{"formula": "thallium uranium plutonium sulfide (Tl2UPu2S6)", "sg": "C2/m", "xc": "r2SCAN+rVV10", "6d orbital population per Pu atom (occupied states)": 2.0, "5f orbital population per Pu atom (occupied states)": 5.3, "VBM-referenced center of mass of the occupied Pu 5f partial DOS [eV]": -0.99, "3p orbital population per S atom (occupied states)": 4.5, "VBM-referenced center of mass of the occupied S 3p partial DOS [eV]": -3.24}
{"formula": "NiPd4ZnGa2 intermetallic", "sg": "P4/mmm", "xc": "r²SCAN", "Zn NQCC (absolute value) [MHz]": 3.01, "highest Zn NQR frequency [MHz]": 0.902}
{"formula": "Gd2RhAl3 intermetallic", "sg": "P63/mmc", "xc": "r²SCAN", "mean Bader atomic volume of gadolinium [Å3]": 18.6, "mean Bader atomic volume of rhodium [Å3]": 30.1, "mean Bader atomic volume of aluminum [Å3]": 16.4}
{"formula": "LaIr4Zn8 intermetallic", "sg": "I4/mmm", "xc": "r²SCAN", "bulk elastic modulus [GPa]": 143}